HISS run on Si2=N• dangling bond near the Si3N4/polar Al0.25Ga0.75N interfaces, 2.8 Å on the a-Si3N4 side of interface 1, Al0.25Ga0.75N(0001) metal face (remark: one site in one model; shallow levels aren't counted) finished: charge state with minimum formation energy at the Al0.25Ga0.75N VBM = 1 e, favored charge state under n-type-limit conditions, EF = EC of Al0.25Ga0.75N = -1 e
DFT-r2SCAN run on interstitial O in the near-interface region of the Al2O3/Al0.25Ga0.75N(0001) system, 0.9 Å into the amorphous Al2O3 from interface 1, the Ga face, (0001), of Al0.25Ga0.75N against Al2O3, bonded to 3 Al at charge +1, bonded to 3 Al at charge -2 (remark: one site in one model; shallow levels aren't counted; the defect moves or rebonds away from this site; its depth differs with its charge) finished: charge state with minimum formation energy at the Al0.25Ga0.75N VBM = 1 e, favored charge state under n-type-limit conditions, EF = EC of Al0.25Ga0.75N = -2 e